| Compound | Symmetry | Functional | Energy of mixing from Li4PtO4 and Na4PtO4 in the I4/m structure [meV/atom] |
|---|---|---|---|
| NaLi<sub>3</sub>PtO<sub>4</sub> | Cm, no. 8 | PBEsol | 32.90 |